Calculated properties

crystal	space group	theory	Y2Sc2InN5–Lu2Sc2InN5 mixing energy (C2 endmembers as reference) [meV/atom]
InSc2LuYN5	C2, no. 5	HSE06	-1.114